Computed values

Formula, System, Method, Remark, Result
gas-phase reaction NiBr2 + H2 → NiHBr + HBr, -, CCSD(T)//PBE0-D3(BJ), not checked against measurements; the program warned about an electronic state, reaction enthalpy at 298 K 151.6 kJ/mol
gas-phase ligand exchange Rh(hfac)(CO)2 + Zn(C2H5)2 → Rh(C2H5)(CO)2 + Zn(C2H5)(hfac), hfac: hexafluoroacetylacetonate, ωB97M-V//ωB97X-D3(BJ), not checked against measurements, reaction enthalpy at 298 K -3.2 kJ/mol; Gibbs energy of reaction at 100 °C and 1 bar -5.4 kJ/mol; Gibbs energy of reaction at 200 °C and 1 bar -6.1 kJ/mol; Gibbs energy of reaction at 300 °C and 1 bar -6.8 kJ/mol; Gibbs energy of reaction at 400 °C and 1 bar -7.5 kJ/mol
the gas-phase protolysis MnCp2 + PH3 → Mn(PH2)Cp + CpH, -, r²SCAN-D4//ωB97X-D3(BJ), the same calculation in ωB97M-V missed its lab check on transition metals' reaction enthalpies; a ground state's spin is unsure, reaction enthalpy at 298 K 60.3 kJ/mol
vapor-phase oxidative addition (OA) step Ru(CH₂CHCHCH₂)(CO)₂ + CH₃OH → RuH(CH₂CHCHCH₂)(CH₃O)(CO)₂, -, PBE0-D3(BJ)//ωB97X-D3(BJ), "the same calculation in ωB97M-V missed its lab check on transition metals' reaction enthalpies; a species has a lower, rearranged form", reaction enthalpy at 298 K 13.4 kJ/mol